{"compound": "indium carbide (In8C)", "space_group": "Fm-3m", "method": "r2SCAN", "ρ_calc [g/cm^3]": 7.08, "decomposition energy ΔE_d (compound minus competing phases) [meV atom⁻¹]": 383, "E_coh per atom [eV/atom]": 2.60, "N(E_F) [per eV per atom]": 0.40}
{"compound": "YPt4In intermetallic", "space_group": "Cmc21", "method": "r2SCAN", "ρ_calc [g/cm^3]": 14.98, "decomposition energy ΔE_d (compound minus competing phases) [meV atom⁻¹]": 86, "E_coh per atom [eV/atom]": 5.70, "N(E_F) [per eV per atom]": 0.36}
{"compound": "Cu2FPS4Sn", "space_group": "P21", "method": "r2SCAN+rVV10", "ρ_calc [g/cm^3]": 4.18, "decomposition energy ΔE_d (compound minus competing phases) [meV atom⁻¹]": 37, "E_coh per atom [eV/atom]": 3.87}
{"compound": "zinc nickel oxide (Zn2Ni2O5)", "space_group": "P-1", "method": "r2SCAN+U", "ρ_calc [g/cm^3]": 6.06, "decomposition energy ΔE_d (compound minus competing phases) [meV atom⁻¹]": 60, "N(E_F) [per eV per atom]": 0.04}
{"compound": "PdNbO4", "space_group": "P21/c", "method": "r2SCAN", "ρ_calc [g/cm^3]": 6.19, "decomposition energy ΔE_d (compound minus competing phases) [meV atom⁻¹]": 91, "E_coh per atom [eV/atom]": 5.46}
{"compound": "palladium tin selenide (Pd3Sn2Se2)", "space_group": "R-3m", "method": "r2SCAN+rVV10", "ρ_calc [g/cm^3]": 8.49, "decomposition energy ΔE_d (compound minus competing phases) [meV atom⁻¹]": 114, "E_coh per atom [eV/atom]": 4.08, "N(E_F) [per eV per atom]": 0.54}
{"compound": "silver aluminum tin germanide (Ag2AlSn3Ge3)", "space_group": "Pmma", "system": "no spin", "method": "r2SCAN", "ρ_calc [g/cm^3]": 6.09, "E_coh per atom [eV/atom]": 3.38, "N(E_F) [per eV per atom]": 0.112}
{"compound": "copper mercury tin oxide (Cu2Hg2SnO5)", "space_group": "P1", "method": "r2SCAN+rVV10", "ρ_calc [g/cm^3]": 9.23, "decomposition energy ΔE_d (compound minus competing phases) [meV atom⁻¹]": 52, "E_coh per atom [eV/atom]": 3.69, "N(E_F) [per eV per atom]": 0.04}
{"compound": "bismuth gold sulfide (Bi5Au2S3)", "space_group": "Cmmm", "system": "no spin", "method": "r2SCAN+rVV10", "ρ_calc [g/cm^3]": 9.94, "E_coh per atom [eV/atom]": 3.15, "N(E_F) [per eV per atom]": 0.272}
{"compound": "titanium niobium arsenide (Ti3NbAs5)", "space_group": "C2/m", "method": "r2SCAN+rVV10", "ρ_calc [g/cm^3]": 5.98, "decomposition energy ΔE_d (compound minus competing phases) [meV atom⁻¹]": 114, "E_coh per atom [eV/atom]": 4.91, "N(E_F) [per eV per atom]": 0.34}
{"compound": "K2HgSn intermetallic", "space_group": "P63/mmc", "method": "r2SCAN+rVV10", "ρ_calc [g/cm^3]": 4.79, "decomposition energy ΔE_d (compound minus competing phases) [meV atom⁻¹]": 31, "E_coh per atom [eV/atom]": 1.79, "N(E_F) [per eV per atom]": 0.04}
{"compound": "copper indium zirconium telluride (CuInZrTe4)", "space_group": "Pc", "method": "r2SCAN+rVV10", "ρ_calc [g/cm^3]": 6.18, "decomposition energy ΔE_d (compound minus competing phases) [meV atom⁻¹]": 141, "E_coh per atom [eV/atom]": 3.76}
{"compound": "Sc3Ag intermetallic", "space_group": "Imma", "method": "r2SCAN", "ρ_calc [g/cm^3]": 4.53, "decomposition energy ΔE_d (compound minus competing phases) [meV atom⁻¹]": 17, "E_coh per atom [eV/atom]": 3.86, "N(E_F) [per eV per atom]": 0.35}
{"compound": "Ge2NbO6", "space_group": "P-1", "method": "r2SCAN", "ρ_calc [g/cm^3]": 6.09, "decomposition energy ΔE_d (compound minus competing phases) [meV atom⁻¹]": 58, "E_coh per atom [eV/atom]": 5.60}
{"compound": "manganese tin oxide (MnSnO4)", "space_group": "I41md", "method": "r2SCAN", "ρ_calc [g/cm^3]": 6.17, "decomposition energy ΔE_d (compound minus competing phases) [meV atom⁻¹]": 69, "E_coh per atom [eV/atom]": 4.85}
{"compound": "titanium manganese antimonide (Ti5MnSb3)", "space_group": "P63/mcm", "method": "r2SCAN", "ρ_calc [g/cm^3]": 6.84, "decomposition energy ΔE_d (compound minus competing phases) [meV atom⁻¹]": 33, "E_coh per atom [eV/atom]": 4.29, "N(E_F) [per eV per atom]": 0.66}